Simulation summary

TaV₂C₂ (space group R-3m), +1.6% (11-20) biaxial strain
functional: PBEsol
volume: 11 Å³ per atom